* PbFCl-type bismuth oxide bromide, freestanding sheet, 3 layers: HSE06@PBE theoretical smallest direct gap 3.458 eV [experiment: bulk BiOBr (P4/nmm): smallest direct gap 3.0 eV (293 K, optical absorption)]